subsurface interstitial Si under the Al-terminated γ-TiAl(110) surface (indices of the four-atom cell, 1.5 Si atoms/nm², most stable site 2.15 to 5 Å deep) was studied in RPBE on rescaled rev-vdW-DF2 geometries (remark: the same calculation in rev-vdW-DF2 missed its lab check on pure metals; a whole plane shifted sideways, so it may depend on the slab's size; metastable, as a structure with a displaced host atom lies over 1 eV lower; reference state: metastable, as a structure with a displaced host atom lies lower), where its energy relative to the adsorbed state Si* equals 2.73 eV.